DFT results

[rev-vdW-DF2] OH-terminated α-cristobalite SiO2(101) with 4.9 single Si-OH groups per nm², band of the O-H stretch of hydrogen-bonded OH bonded to Si (the lower in wavenumber of 2 such; one mode per cell) at the reacting site after the step Hf-O-H* + AlMe3 → Hf-O-AlMe2* + CH4 (earlier: HfCl4 binds at O-H and loses Cl as HCl, then H2O replaces the grafted group's Cl with OH, releasing HCl (three times)), cell covering 1.6 square nanometres (remark: such values missed their lab check in r2SCAN+rVV10; the product may have lower forms): harmonic frequency ω = 2963 cm^-1